First-principles data

BiO2(100) [C2/c] on WSe2(0001) [P63/mmc] | r2SCAN+rVV10 with HSE06 band edges | VBM of BiO2 relative to WSe2: -1.10 eV | CBM of BiO2 relative to WSe2: -0.205 eV
LuN(100) [Fm-3m] on C(100) [Fd-3m], lattice match 3 | r2SCAN+rVV10 with HSE06 band edges | VBM of LuN relative to C: 1.62 eV | CBM of LuN relative to C: -2.62 eV
Bi2Se3(0001) [R-3m] on TlInTe2(110) [I4/mcm] | r2SCAN+rVV10 with HSE06 band edges | VBM of Bi2Se3 relative to TlInTe2: -1.10 eV | CBM of Bi2Se3 relative to TlInTe2: -1.79 eV
Cs2TeCl6(111) [Fm-3m] on Bi2Te2S(0001) [R-3m] | r2SCAN+rVV10 with HSE06 band edges | VBM of Cs2TeCl6 relative to Bi2Te2S: -1.31 eV | CBM of Cs2TeCl6 relative to Bi2Te2S: 1.64 eV
Bi12SiO20(110) [I23] on ZrO2(100) [P42/nmc] | r2SCAN+rVV10 with HSE06 band edges | VBM of Bi12SiO20 relative to ZrO2: 0.507 eV | CBM of Bi12SiO20 relative to ZrO2: -1.81 eV
InSe(0001) [P-6m2] on CdCl2(0001) [R-3m], lattice match 2 | r2SCAN+rVV10 with HSE06 band edges | VBM of InSe relative to CdCl2: 3.25 eV | CBM of InSe relative to CdCl2: -0.510 eV
BaZrO3(110) [Pm-3m] on LaSb5O12(10-14) [R-3m] | r2SCAN+rVV10 with HSE06 band edges | VBM of BaZrO3 relative to LaSb5O12: 0.626 eV | CBM of BaZrO3 relative to LaSb5O12: 0.601 eV
Cu2HgGeS4(110) [I-42m] on RbErS2(10-11) [R-3m] | r2SCAN+rVV10 with HSE06 band edges (remark: 4f levels left out) | VBM of Cu2HgGeS4 relative to RbErS2: 0.702 eV | CBM of Cu2HgGeS4 relative to RbErS2: -1.38 eV